Computed values

Compound  Space group  Case  Method  Remark  Result
hexagonal Zr4AsN2S(11-20)  P-6m2, No. 187  film thickness 5.1 Å  LDA  -  work function Φ 3.83 eV
orthorhombic InGaSb2  Pmn21, No. 31  mercury-for-indium substitution (site 2 of 2), 1/8 substitution  r²SCAN+rVV10  doubtful: it includes the strain energy of another functional's geometry  energy of substitution 0.85 eV
cubic Nb3Te  Pm-3n, No. 223  sodium-for-niobium substitution, 1/24 substitution  PBEsol  -  density of states N(E) averaged over approximately EF ± 0.4 eV 0.570 states/eV per atom
Mo3VS6Se2  P-6m2  -  HSE12  -  max. atomic spin moment ms 1.368 Bohr magnetons
Mg3RuPd2InGe2  Amm2  -  r2SCAN  -  vt (polycrystal) 2.337 km s⁻¹; Debye temperature from elastic constants 304.6 K
monoclinic Ga3Al2P5  C2, No. 5  -  PBE0-1/3  -  computed width of the largest electronic gap close to EF 3.418 eV; computed energy of the lowest unoccupied state relative to the highest occupied state 3.418 eV
orthorhombic TiIrSi  Pnma, No. 62  neutral titanium-on-iridium antisite, 24-atom supercell, referenced to the pure elements  PET-OMat-S (machine-learned potential)  -  ΔEf 1.34 eV
monoclinic Zr2PtSi2  C2/m, No. 12  titanium-for-zirconium substitution, 1/14 substitution  HSE06  -  energy of substitution 0.81 eV
In2Al6As3Sb5  R3m  Si substituting for Sb (site 5 of 5), 1 in 15  HSE06  doubtful: it includes the strain energy of another functional's geometry  energy of substitution 1.44 eV
monoclinic InGaAl3As5  Cm, No. 8  -  r2SCAN  -  effective mass of electrons 0.10 m_0
tetragonal CsRbCd2Sb2  P4mm, No. 99  -  HSE06  -  volume 36.2 Å³ per atom
monoclinic Ba2CN2Br2(010)  C2/m, No. 12  film thickness 4.6 Å  HSEsol  -  electron affinity (EA) 1.64 eV